[AFQMC on cohesion (with the RPA's size correction)] stannite copper zinc silicon sulfide (I-42m): E_coh (AFQMC) = 3.91 eV per atom, ratio of the correlation contribution to the total cohesive energy = 45 %
[r2SCAN] Mg2ZnSeS2 (Cmc21), (110)-oriented surface: surface formation energy = 0.50 J m⁻²